First-principles data

## low-density amorphous structure of InGaZnO₄ at 4.75 grams per cubic centimetre, O atom (bonded to 1 In and 2 Ga; 3.51 Å from the defect) at interstitial H (charge -1; as H on metal; nearest metals Zn at 1.7 Å, In at 2.1 Å, Zn at 2.9 Å, In at 2.9 Å and Ga at 3.3 Å)
HSE06 on r²SCAN geometries results
remark: such values missed their lab check; a learned potential made the glass; usually not the lowest form at this charge
¹⁷O quadrupolar coupling constant C_Q: 5.83 MHz